First-principles data

compound & symmetry & case & theory & remark & result & experiment \\
\hline
TeSe & P4/mmm & -1.5% uniaxial strain along [110] & DFT (PBEsol) & - & density of states within about 0.2 eV of the Fermi level 0.524 states/eV per atom; mean Fermi velocity 14.31 10⁵ m/s & - \\
BaTiTe$_{3}$ & P6$_{3}$/mmc & -1% biaxial strain in the (0001) plane & DFT (PBEsol) & - & density of states within about 0.2 eV of the Fermi level 0.454 states/eV per atom & - \\
CoPd$_{3}$GeSi$_{3}$ & Pm & at 8 GPa & optB86b-vdW & - & density of states within about 0.2 eV of the Fermi level 0.278 states/eV per atom & - \\
GeInSbSe$_{4}$ & I$\bar{4}$m2 & - & DFT-LDA & doubtful & density of states within about 0.2 eV of the Fermi level 0.173 states/eV per atom & - \\
Ag$_{6}$CSe & P$\bar{6}$m2 & - & DFT (PBEsol) & - & density of states within about 0.2 eV of the Fermi level 0.284 states/eV per atom & - \\
GaSb & R$\bar{3}$m & - & WC & doubtful & density of states within about 0.2 eV of the Fermi level 0.043 states/eV per atom & - \\
Ta$_{2}$VTiSi$_{4}$ & Pmm2 & +2.25% shear strain between [010] and [001] & WC & - & density of states within about 0.2 eV of the Fermi level 0.473 states/eV per atom & - \\
HfTa$_{3}$C$_{4}$ & Pm$\bar{3}$m & - & DFT (PBE) & - & density of states within about 0.2 eV of the Fermi level 0.278 states/eV per atom & - \\
SrReO$_{3}$ & P6$_{3}$mc & - & DFT (r2SCAN) & - & density of states within about 0.2 eV of the Fermi level 0.423 states/eV per atom & - \\
V$_{3}$Re & P4/mmm & on the lattice of Mo3Re & LDA (VWN) & - & density of states within about 0.2 eV of the Fermi level 1.318 states/eV per atom; mean Fermi velocity 3.289 10⁵ m/s & - \\
FeCoB & Fmmm & +4.5% shear strain between [010] and [100] & DFT (PBE) & - & density of states within about 0.2 eV of the Fermi level 0.708 states/eV per atom; spin polarisation near the Fermi level -24.50 %; largest spin moment on one atom 1.971 μB & - \\
hexagonal CuLi₂RbS₂ & No. 187 & - & DFT (PBE) & doubtful & density of states within about 0.2 eV of the Fermi level 0.049 states/eV per atom & - \\
HfCoNiSi2 & I-4m2 & +2.25% shear strain between [100] and [001] & DFT (PBEsol) & - & density of states within about 0.2 eV of the Fermi level 0.695 states/eV per atom; spin polarisation near the Fermi level 5.05 %; largest spin moment on one atom 0.276 μB; energy relative to the unstrained cell 2.248 meV/atom; shear stress 2.446 GPa & - \\
α-MoB2 & P6/mmm & +1.5% shear strain between [0001] and [11-20] & DFT (r2SCAN) & - & density of states within about 0.2 eV of the Fermi level 0.477 states/eV per atom; mean Fermi velocity 6.649 10⁵ m/s; energy relative to the unstrained cell 0.934 meV/atom; shear stress 2.308 GPa & - \\
Sr$_{2}$CuO$_{3}$ & Immm & - & AM05 & - & density of states within about 0.2 eV of the Fermi level 0.115 states/eV per atom & - \\
CoFe & Cmmm & +1% uniaxial strain along [001] & DFT (PBEsol) & doubtful & density of states within about 0.2 eV of the Fermi level 0.909 states/eV per atom; mean Fermi velocity 3.450 10⁵ m/s; largest spin moment on one atom 2.519 μB; energy relative to the unstrained cell 0.744 meV/atom & unstrained CoFe (Pm-3m): ordered moment 2.9 μB (for Fe, ordered alloy, neutron diffraction and magnetometer) \\
GaAl$_{2}$Bi$_{3}$ & P3m1 & - & LDA (VWN) & doubtful & density of states within about 0.2 eV of the Fermi level 0.034 states/eV per atom & - \\
CrTaS$_{2}$Se$_{2}$ & P3m1 & -0.75% biaxial strain in the (0001) plane & rev-vdW-DF2 & - & density of states within about 0.2 eV of the Fermi level 0.491 states/eV per atom; energy relative to the unstrained cell 1.595 meV/atom; mean in-plane stress, positive in tension -1.728 GPa & - \\
Ti$_{2}$IrPdSi$_{4}$ & Pm & - & DFT (PBEsol) & - & density of states within about 0.2 eV of the Fermi level 0.445 states/eV per atom & - \\
Ge5SiC2 & R3m & -1% biaxial strain in the (0001) plane & DFT (PBE) & - & density of states within about 0.2 eV of the Fermi level 0.103 states/eV per atom; energy relative to the unstrained cell 2.117 meV/atom; mean in-plane stress, positive in tension -1.831 GPa & - \\
LuIn$_{3}$ & Pm$\bar{3}$m & - & WC & - & density of states within about 0.2 eV of the Fermi level 0.414 states/eV per atom & - \\
Ru$_{7}$Ag$_{3}$ & P$\bar{6}$m2 & on the lattice of Ru7Rh3 & DFT-LDA & - & density of states within about 0.2 eV of the Fermi level 0.626 states/eV per atom & - \\
TiMo$_{3}$N$_{4}$ & P2/m & - & DFT (PBEsol) & - & density of states within about 0.2 eV of the Fermi level 0.418 states/eV per atom & - \\
ZrTaSe2Te2 & P-6m2 & - & DFT (PBE) & - & density of states within about 0.2 eV of the Fermi level 0.779 states/eV per atom & - \\